Crystal & Space group & Case & Method & Remark & Result \\
\hline
baddeleyite-type hafnium(IV) oxide & - & N interstitial (Nᵢ), total spin moment of 1 μB in the +2 charge state and 0 μB in the +1 charge state & DD-r²SCAN & the host also self-traps holes; such values missed their lab check & vertical emission energy for radiative hole capture at charge state +1 0.58 eV; vertical photoionization energy for hole emission from charge state +2 4.62 eV \\
diamond cubic Si & Fd-3m & interstitial Nb, net spin 1 μB at charge 0 and 0 μB at charge -1 & DD-r²SCAN & such values missed their lab check & classical (Franck-Condon) emission energy for radiative electron capture at charge 0 0.16 eV; vertical optical transition energy for electron ionization at q = -1 0.31 eV; vertical emission energy for radiative hole capture at charge state -1 0.84 eV; vertical photoionization energy for hole emission from charge state 0 0.98 eV \\
β-trisilicon tetranitride & - & P substitutional on N (PN), on N bonded to 3 Si at 1.74 Å on average, magnetization 1 μB per cell at charge +1 and 0 μB per cell at charge 0, not the lowest-energy form at charge +1 & HISS & one charge is never the lowest (negative U); such values missed their lab check & classical (Franck-Condon) emission energy for radiative electron capture at charge +1 4.22 eV; vertical optical transition energy for electron ionization at q = 0 6.44 eV; vertical emission energy for radiative hole capture at charge state 0 0.19 eV; vertical photoionization energy for hole emission from charge state +1 2.41 eV \\
4H-carborundum & P6₃mc, hexagonal & Ni substitutional on Si (NiSi), hexagonal Si site, spin moment 3 μB in charge state -1 and 2 μB in charge state -2 & DD-r²SCAN & such values missed their lab check & classical (Franck-Condon) emission energy for radiative electron capture at charge -1 0.78 eV; vertical optical transition energy for electron ionization at q = -2 1.39 eV; vertical emission energy for radiative hole capture at charge state -2 2.11 eV; vertical photoionization energy for hole emission from charge state -1 2.73 eV \\
wurtzite GaN & P63mc & K on Ga's site, net spin 1 μB at charge +1 and 2 μB at charge 0 & HISS & the spin is unsure; may be a broken-symmetry spin state; such values missed their lab check & classical (Franck-Condon) emission energy for radiative electron capture at charge +1 2.16 eV; vertical optical transition energy for electron ionization at q = 0 3.63 eV; vertical emission energy for radiative hole capture at charge state 0 0.43 eV; vertical photoionization energy for hole emission from charge state +1 1.90 eV \\
α-quartz SiO2 & P3221 & P on O's site, net spin 1 μB at charge +2 and 2 μB at charge +1, in a metastable form at charge +1 & DFT (r2SCAN) & it has rearranged away from the named sites; a lower electronic state was found; such energies were too low in their lab check & classical (Franck-Condon) emission energy for radiative electron capture at charge +2 2.10 eV; vertical photoionization energy for hole emission from charge state +2 4.51 eV \\
β-gallium sesquioxide & - & C interstitial (Cᵢ), total spin moment of 1 μB in the +3 charge state and 0 μB in the +2 charge state, with a metastable structure in the +2 charge state & hybrid DFT (HSE06) & one charge is never the lowest (negative U); a lower electronic state was found; the host also self-traps holes; such energies were too low in their lab check & vertical emission energy for radiative hole capture at charge state +2 0.11 eV \\